DFT results

* free-standing (011) slab of polar orthorhombic (Pca21) HfO<sub>2</sub> with 8 cation layers, polar direction [001], N substituting for lattice O (positive face) and adsorbed H⁺ (negative face), each at 1 per 37 Å² cell: HSE06 on r2SCAN+rVV10 geometries (remark: not checked against measurements; sensitive to the arrangement of H; the k-mesh can miss a band edge) ionisation energy (polarization's positive face) 6.53 eV, ionisation energy (polarization's negative face) 6.18 eV, electron affinity (polarization's positive face) 1.66 eV, electron affinity (polarization's negative face) 1.31 eV, calculated band gap (counting any surface states) 4.87 eV
* free-standing (110) slab of polar orthorhombic (Pca21) ZrO<sub>2</sub> with 8 cation layers, c as the polar axis, uptake of 1 HCl per surface in a 37 Å² cell: r2SCAN+rVV10 (remark: not checked against measurements; sensitive to the arrangement of H; the k-mesh can miss a band edge) ionisation energy (mean of both faces) 7.96 eV, electron affinity (mean of both faces) 3.59 eV, calculated band gap (counting any surface states) 4.37 eV